Calculated properties

[PBEsol] Al5P3As2 (space group Cm), neutral P vacancy (site 3 of 3), 30-atom cell: mean outward shift of the defect site's first shell of neighbours = -0.205 Å, largest shift of a host atom = 0.375 Å
[r2SCAN] 2H-AlP, neutral Al_P, 36-atom supercell: mean outward shift of the defect site's first shell of neighbours = 0.170 Å, largest shift of a host atom = 0.195 Å
[PBEsol] α-Li3N, neutral V_Li (6-fold site), 32-atom supercell: mean outward shift of the defect site's first shell of neighbours = -0.209 Å, largest shift of a host atom = 0.534 Å
[PBEsol] Zr2N2S (space group P63/mmc), neutral N vacancy, 30-atom cell: mean outward shift of the defect site's first shell of neighbours = 0.052 Å, largest shift of a host atom = 0.094 Å